The reaction O-B(OiPr)2* + H2O → O-B(OH)(OiPr)* + iPrOH (co-reactant's ligand exchange; following O-H* + B(OiPr)3 → O-B(OiPr)2* + iPrOH; the grafted B is bonded to one O of the surface) on α-cristobalite SiO2(101) with 4.9 single silanols per nm² (1.63 nm² cell) was studied in r2SCAN+rVV10 (remark: charges from the smooth valence density), where its transition-state Bader charge of the reacting boron atom equals 2.41 e.